{"compound": "uncovered (10-10) surface of hexagonal wurtzite-type ZnO", "system": "ordered monolayer of the carboxylic acid C12H25NO2 (R-COOH → RCOO* + H*, R = 11-aminoundecyl, H* on a surface anion), 3.98 molecules/nm², 2 per cell", "method": "BEEF-vdW on rev-vdW-DF2 geometries", "remark": "this kind of calculation missed its lab check; such changes were mostly too negative", "work function change upon coating (vacuum level shift, no band bending) [eV]": -1.70}
{"compound": "ZB indium monophosphide", "system": "Mg–P complex (Mg_In–P_In), net charge -1 e", "method": "r²SCAN", "net Bader charge of one phosphorus atom located 4.7 Å from the centre of the defect [e]": -0.82, "net Bader charge of one phosphorus atom located 4.9 Å from the centre of the defect [e]": -1.05, "net Bader charge of one phosphorus atom located 5.3 Å from the centre of the defect [e]": -0.82}
{"compound": "single Ti adatom on the Rh(111) surface", "method": "r²SCAN+rVV10", "remark": "this method missed its lab check on barriers; the slab's magnetism may be an artefact", "lowest hopping diffusion barrier [eV]": 0.312}
{"compound": "single Al adatom on the W(100) surface", "method": "RPBE", "remark": "the same calculation in r2SCAN+rVV10 missed its lab check on metal adatoms", "adatom adsorption energy, E_ads = E(slab+atom) − E(slab) − E(atom) [eV]": -4.419}
{"compound": "o-hafnium(IV) oxide", "space_group": "Pca21", "system": "F–Y complex (F_O–Y_Hf), charge -1, spin 1/2, on the O site with 3 Hf at a mean 2.10 Å, about C1 symmetry, nucleus: Hf with 7 O at 2.04 to 2.27 Å, 5.75 Å from the atom with the most spin", "method": "r²SCAN on HSE06 geometries", "remark": "hardly checked against measurements for such a metal; this charge is never the stable one; the electron may be partly the host's own; the orbital term is left out, and may be large; the isotropic part lacks core polarization", "isotropic hyperfine coupling constant of ¹⁷⁷Hf [MHz]": 14.1, "axial part (A∥ − A_iso)/2 of the ¹⁷⁷Hf hyperfine tensor [MHz]": 0.36}
{"compound": "H2O2(aq) + In(OH)2(NHInF(OH)(H2O))(H2O)(aq) → InF(OH)(OOH)(H2O)(aq) + In(OH)2(NH2)(H2O)(aq)", "system": "undissociated species, c = 1 mol/L, pure H2O as implicit solvent only", "method": "LC-ωPBE-D3(BJ)/SMD//B3LYP-D4", "remark": "checked against only a few measurements", "reaction Gibbs energy ΔrG at 25 °C [kJ/mol]": 26.4}
{"compound": "H-terminated 4H-SiC(000-1) (one H per surface C atom)", "system": "etch step H2O2(g) → H2O (near the surface, with no covalent bond to it) + O (on the site's neighbour Si and a further C), with the surface's Si-C parted (the first reaction of H2O2 near the C-Si back bond of (*Si)3CH), computational cell spanning 0.98 nm² in the surface plane", "method": "transition-state theory on rev-vdW-DF2//r²SCAN+rVV10", "remark": "r2SCAN+rVV10 missed its lab check on barriers; a structure isn't fully relaxed; another bond may react more easily; on the hexagonally stacked one of this polytype's two terraces", "log10 of the rate of passage through the TS in s⁻¹ per free site from the gas-phase reactant at 1 Torr and 25 °C": -19.3, "log10 of the rate of passage through the TS in s⁻¹ per free site from the gas-phase reactant at 1 Torr and 250 °C": -9.9, "log10 of the rate of passage through the TS in s⁻¹ per free site from the gas-phase reactant at 1 Torr and 600 °C": -4.7, "log base 10 of the per-second reaction rate constant of the adsorbed species at 25 °C": -12.7, "log base 10 of the per-second reaction rate constant of the adsorbed species at 250 °C": -2.4}
{"compound": "monoclinic zirconium(IV) oxide", "space_group": "P21/c", "system": "La–Sc complex (La_Zr–Sc_Zr), charge -1, spin 1/2, about C1 symmetry, nucleus: Zr with 7 O at 2.06 to 2.23 Å, 3.11 Å from the atom with the most spin", "method": "r²SCAN on HSE06 geometries", "remark": "this charge is never the stable one; the isotropic part lacks core polarization; in a test radical the isotropic part was over 25% off the all-electron value", "b(⁹¹Zr) (axial hf coupling, A∥ = a + 2b) [MHz]": 0.26}
{"compound": "the gas-phase oxidative addition Mo(EtCp)2 + CH3CH2I → Mo(C2H5)(EtCp)2I", "method": "ωB97X-D3(BJ)", "ΔS‡(298 K, 1 bar) relative to separated reactants on the singlet surface [J/(mol K)]": -214.4, "ΔZPE‡ (singlet, relative to separated reactants) [kJ/mol]": 3.0}
{"compound": "reaction Al(CH3)3* → Al(CH3)2* + CH3* on Al-terminated RuAl(100) precovered with 3.1 (Cp) per nm²", "system": "1.61 nm² of surface per periodic cell", "method": "harmonic transition-state theory on RPBE//rev-vdW-DF2", "remark": "the barrier may be far too high, as the path may not begin at the reactant's lowest pose", "log10 of the reactive sticking coefficient at 300 °C, neglecting site blocking by the layer": -32.5}
{"compound": "a Si vacancy near the interface of SiO2 on Si0.75Ge0.25(110) strained to Si", "system": "8.7 Å into the Si0.75Ge0.25 from interface 1, at a site bonded to 3 Ge + 1 Si", "method": "r²SCAN", "remark": "one site in one model; the same calculation in HSE06 missed its lab check", "ε(0/-1) − E_VBM, Si0.75Ge0.25 [eV]": 0.34}
{"compound": "gas-phase e⁻ + MoO2Cl2(OC4H8) → [MoO2Cl2]⁺ + OC4H8 + 2 e⁻", "system": "thf: tetrahydrofuran", "method": "B2GP-PLYP-D3(BJ)//ωB97X-D3(BJ)", "remark": "not checked against measurements", "thermodynamic energy threshold E_thr at 0 K [eV]": 12.61}
{"compound": "wurtzite aluminium nitride", "system": "Zn–vacancy complex (Zn_Al–V_Al), total magnetic moment 2 μB for q = -2 and 1 μB for q = -3, metastable configuration at q = -3", "method": "r²SCAN", "remark": "the pair isn't bound at some charges; this method missed its lab check", "triple acceptor level (3-/2-) above Ev [eV]": 2.46, "triple acceptor level (3-/2-) below Ec [eV]": 2.44}
{"compound": "α-cristobalite SiO2(101) with 4.9 single Si-OH groups per nm²", "system": "reaction O-W(NtBu)2(NMe2)* + OH → O-W(NtBu)2(OH)* + NMe2 (ligand's substitution by a radical; following O-H* + W(NtBu)2(NMe2)2 → O-W(NtBu)2(NMe2)* + HNMe2; the grafted W is bonded to one O of the surface), cell cross-section 1.63 nm² parallel to the surface", "method": "RPBE//r²SCAN+rVV10", "remark": "not checked against measurements", "energy change on going from the separated reactants to the separated products [eV]": -1.41, "energy change from the separated reactants to the separated products, at the energetically preferred site found [eV]": -1.50, "reaction energy ΔE, separated reactants → adsorbed products (before desorption) [eV]": -1.55, "energy required to desorb the gaseous product [eV]": 0.15}
{"compound": "pristine Ru(0001) slab", "system": "band of the Ru-C stretch of C bonded to O and Ru (one mode per cell) at the reacting site after the step W(CO)6 → W(CO)5* + CO*, cell covering 1.0 square nanometres", "method": "GGA-PBEsol", "remark": "the product may have lower forms", "mean bond length ⟨r⟩ of the stretching bonds [angstrom]": 1.880}
{"compound": "single Co adatom on Cu(100) covered by one pseudomorphic Zn layer", "method": "transition-state theory on PBEsol with r²SCAN+rVV10's prefactor", "remark": "not checked against measurements; the adatom is metastable, as it's lower once it enters or rearranges the surface; the adatom is partly embedded, or the surface buckles under it; the added element's arrangement is assumed; the prefactor is assumed, and may be tenfold off", "adatom-surface atom exchange rate per path at 25 °C [s⁻¹]": 1100, "adatom-surface atom exchange rate per path at 100 °C [s⁻¹]": 90000, "adatom-surface atom exchange rate per path at 250 °C [s⁻¹]": 1.3e+07, "adatom-surface atom exchange rate per path at 400 °C [s⁻¹]": 2.2e+08}
{"compound": "trigonal tellurium", "system": "Al interstitial", "method": "DD-RSH-CAM", "remark": "an unsure finite-size correction; a lower state may be missing; spin-orbit coupling matters here, and is left out; a charge may not be stable; this method missed its lab check", "transition level (-/+) above Ev [eV]": 0.34, "transition level (-/+) below Ec [eV]": 0.07}
{"compound": "HCl-covered Cu2O(111) (9.7 HCl/nm², initially bare)", "system": "simulation cell with a 1.24 nm² cross-section parallel to the surface", "method": "RPBE//r²SCAN+rVV10", "remark": "a rebuilt layer, which a real surface needn't reach", "change in vacuum level on surface modification, aligned to the potential in the slab interior [eV]": 0.50}
{"compound": "zircon-type hafnium(IV) silicate", "system": "Cu-for-Hf substitution, charge +1, spin 2, about C1 symmetry, nucleus: Cu with 5 O at 1.93 to 2.06 Å, part of the defect and with the most spin", "method": "HSE", "remark": "transition-metal guests' couplings missed their lab check; a lower, rearranged state exists; much of the isotropic part may be the PAW potential's error; the orbital term is left out, and may be large", "smallest-magnitude principal value of the ⁶³Cu hyperfine tensor [MHz]": -117, "principal copper-63 hyperfine component of intermediate magnitude [MHz]": -141, "principal copper-63 hyperfine component of greatest magnitude [MHz]": -159, "core-polarization contribution to the isotropic hyperfine coupling constant of ⁶³Cu [MHz]": -81.9}
{"compound": "a single Si adatom on Ag(110)", "method": "RPBE", "remark": "the same calculation in r2SCAN+rVV10 missed its lab check on barriers", "lowest hopping diffusion barrier [eV]": 0.261, "activation energy for adatom hopping in the second easiest direction [eV]": 1.089, "E_exch, barrier for swapping with a top-layer atom [eV]": 0.216}
{"compound": "3C-gallium monophosphide", "system": "Pb-for-Ga substitution", "method": "r²SCAN", "unpaired electron count at charge +1": 0.0, "unpaired electron count at charge 0": 1, "unpaired electron count at charge -1": 0.0}
{"compound": "a free-standing (100) film of 3 cation layers cut from polar orthorhombic (Pca21) Hf0.5Zr0.5O2", "system": "polar axis c, Hf and Zr in alternate planes, bare", "method": "r²SCAN+rVV10", "remark": "not checked against measurements; it may have no barrier to the lower form; only metastable", "⟨M–O⟩ bond length of 2-coordinated O at the negative polar (P⁻) termination [angstrom]": 1.96, "average partial charge (Bader) of O with cation coordination number 2 at the negative polar surface [e]": -1.20, "⟨M–O⟩ bond length of 3-coordinated O at the negative polar (P⁻) termination [angstrom]": 2.15, "average partial charge (Bader) of O with cation coordination number 3 at the negative polar surface [e]": -1.36}
{"compound": "reactant complex of the gas-phase abstraction Ru(MeCp)2 + CH3 → Ru(cyclo[C(CH2)CHCHCHCH])(MeCp) + CH4", "system": "S = 1/2", "method": "PW6B95-D3(BJ)//ωB97X-D3(BJ)", "remark": "not checked against measurements", "relative enthalpy at 298 K (vs. separated reactants) [kJ/mol]": -0.8}
{"compound": "alpha-gallium mononitride", "system": "Ca–F complex (Ca_Ga–F_N), charge 0, spin 1/2, about C1 symmetry, nucleus: N with 4 Ga at 1.93 to 1.96 Å, 1.96 Å from the atom with the most spin, the higher in isotropic coupling's size of 2 such", "method": "r²SCAN on HSE06 geometries", "remark": "this charge is never the stable one; in a test radical the isotropic part was over 25% off the all-electron value", "¹⁴N isotropic hyperfine coupling constant [MHz]": 42.9, "dipolar hyperfine coupling T of ¹⁴N (A∥ = A_iso + 2T) [MHz]": 4.37}
{"compound": "alpha-aluminum(III) oxide", "system": "C–Si complex (C_O–Si_Al), ground-state configuration in each charge state", "method": "HSE", "remark": "not checked against measurements", "defect relaxation volume in charge state +1 at EF = E_VBM [Å^3]": 2.5, "relaxation volume at charge +1, Fermi level at the bottom of the conduction band [Å^3]": 10.7}
{"compound": "an As dangling bond (backed by two Ga) near the interface of Al2O3 on As-terminated GaAs(001)", "system": "0.7 Å into the GaAs from interface 1, the upper As-terminated (001) face of GaAs against Al2O3, total charge 0, reaction: among the atoms of As-H + HF, a step that breaks As-H and F-H and forms As-As and H-H", "method": "RPBE", "remark": "one path at one site in one model; a more direct path may be much lower; a doubtful saddle; no saddle lies above both ends; not checked against measurements", "reverse energy barrier [eV]": 1.50}
{"compound": "free-standing (11-20) film of 8 cation layers cut from hexagonal (P-3m1) La2O3", "system": "top and bottom surfaces each with 4 H2O added per 41 Å², Miller indices of the 3.9 × 3.9 × 6.1 Å cell", "method": "r²SCAN+rVV10", "remark": "not checked against measurements; some molecules are loosely bound and turn easily; sensitive to the arrangement of H", "avg. O bond length (O CN = 3, higher-E_vac side) [angstrom]": 2.28, "average Bader charge of O bonded to 3 cations at the surface with the higher vacuum level [e]": -1.32, "mean bond distance of OH attached to 1 cation on the side with the higher vacuum level [angstrom]": 2.43, "mean QTAIM charge of OH bonded to 1 cation at the surface with the higher vacuum energy level [e]": -0.73, "mean d(cation–OH) for OH bonded to 2 cations on the face with higher E_vac [angstrom]": 2.51, "average partial charge (Bader) on OH attached to 2 cations on the face where the vacuum level is higher [e]": -0.74}
{"compound": "Mg at the Σ5 (310)[001] symmetric tilt grain boundary of Al (fcc)", "system": "0.99 at/nm² of solute", "method": "GGA-PBEsol", "remark": "the same calculation in r2SCAN missed its lab check", "lowest segregation energy E_seg,min with respect to the most stable solute site in bulk Al (negative if bound) [eV]": -0.49}
{"compound": "Cu(CF3C(O)CC(CF3)O)(hfac) adsorbed on Al/Cu-terminated η2-CuAl(001) (axes b < c < a)", "system": "hfac: hexafluoroacetylacetonate", "method": "rev-vdW-DF2", "remark": "some starts fell apart, so it may be short-lived", "minimum Cu(ads)-Cu(surf) bond distance [angstrom]": 2.46, "nearest-neighbour Cu_ads–Al_surf distance [angstrom]": 2.49, "nearest-neighbour O_ads–Al_surf distance [angstrom]": 1.77, "nearest-neighbour C_ads–Al_surf distance [angstrom]": 2.05, "longest copper-oxygen bond length in the adsorbate [angstrom]": 2.10, "longest oxygen-carbon bond length in the adsorbate [angstrom]": 1.42}
{"compound": "initially bare Ta(110), after adsorbing 4.3 Cl per nm²", "system": "removal of one surface atom as TaCl3(g), 0.92 nm² cell", "method": "r²SCAN+rVV10", "remark": "not checked against measurements; an upper bound", "energy cost of removal at the easiest site found, with any ligands abstracted from the surface [eV]": 9.82}
{"compound": "nickel at the commensurate interface between Cu(111) and the Ta-terminated (0001) surface of trigonal Ta2N", "system": "1 solute per 0.72 nm², 13:9 surface unit cell match, twist angle 13.9°, Ta2N strain -1.2% and -1.2%", "method": "GGA-PBEsol", "remark": "the same calculation in r2SCAN missed its lab check; an idealized interface, with no sites tried inside the Ta2N; the conductor would break within itself first", "Rice-Wang change in work of separation per solute atom, solute on the Ta2N fracture surface (negative if embrittling) [eV]": 0.13}
{"compound": "Si3N4 on the polar faces of GaN", "system": "Ga atom (bonded to 4 N at 1.87 to 1.99 Å; 3.0 Å from the defect's centre; 1.4 Å into the GaN from the interface at the N face (000-1) of GaN) at a Si dangling bond (backed by three N) (charge 0; spin moment 1 μB; 1.0 Å into the amorphous Si3N4 from the interface at the N face (000-1) of GaN) in a stack", "method": "r²SCAN ΔSCF on HSE06 geometries", "remark": "atoms' shifts narrowly missed their lab check; one small model of the interface; the mean of any spin-split line", "ΔBE(Ga 2p) vs. the interior average of defect-free GaN [eV]": 0.00}